First-principles data

We ran HSE06 on N4Nb2RuTa (space group Pmm2) and found that its density of states within about 0.2 eV of the Fermi energy is 0.189 states/eV per atom.
We ran vdW-DF3-opt2 on Al3Pd2Y (space group P6/mmm) and found that its density of states within about 0.2 eV of the Fermi energy is 0.423 states/eV per atom.
We ran HSE06 on W6SiAs (space group Pm-3) and found that its density of states within about 0.2 eV of the Fermi energy is 0.397 states/eV per atom.
We ran optB86b-vdW on C2SiTa2W (space group I4mm) and found that its density of states within about 0.2 eV of the Fermi energy is 0.433 states/eV per atom.
We ran BEEF-vdW on AuHfMoZr (space group F-43m) and found that its density of states within about 0.2 eV of the Fermi energy is 0.783 states/eV per atom, its average vF is 4.207 10⁵ m/s, its G_Hill is 51.89 GPa, its E_Hill is 139.5 GPa, its single-crystal elastic constant C11 is 197.8 GPa and its single-crystal elastic constant C12 is 125.4 GPa.
When CIrPdY2 (space group P4/mmm) is calculated with LDA, the density of states within about 0.2 eV of the Fermi energy is 0.422 states/eV per atom.
When Ga5Hf (space group Cmmm) (lattice fixed to that of HfAl5) is calculated with PBEsol, the density of states within about 0.2 eV of the Fermi energy is 0.458 states/eV per atom.
We ran HSE06 on Ru3Ta (space group P6_3/mmc) and found that its density of states within about 0.2 eV of the Fermi energy is 0.724 states/eV per atom.